First-principles data

1. Cd6SeTe5 (Cm, no. 8): PET-OMat-S (machine-learned potential) average volume per atom 35.2 Å^3/atom